[r²SCAN] (112)-oriented Hf3Si surface in I4/mmm, outermost layer Hf3Si, subsurface Hf3Si: outward displacement of the outermost Si atoms relative to the slab centre = -0.03 Å, outward displacement of the outermost Hf atoms relative to the slab centre = -0.08 Å
[r²SCAN] (110)-oriented Sc2Si9B36C surface in Cm, outermost layer B, subsurface Sc, from the bulk band edges: E_vac − E_CBM = 4.1 eV
[r²SCAN] monoclinic zirconium oxide, Ta–La defect pair (Ta_Zr–La_Zr): binding energy for (La_Zr-Ta_Zr)^{+} formed from La_Zr^{0} + Ta_Zr^{+} (> 0 is attractive) = 0.08 eV, binding energy for (La_Zr-Ta_Zr)^{0} formed from La_Zr^{-} + Ta_Zr^{+} (> 0 is attractive) = 0.28 eV, binding energy for (La_Zr-Ta_Zr)^{-} formed from La_Zr^{-} + Ta_Zr^{0} (> 0 is attractive) = 0.15 eV
[r²SCAN] fluorite-type PtSn2, dilute-limit W incorporation (remark: it replaces Pt; with a chemical potential of -1.31 eV for the replaced atom): heat of solution with respect to the pure elemental solute = 1.62 eV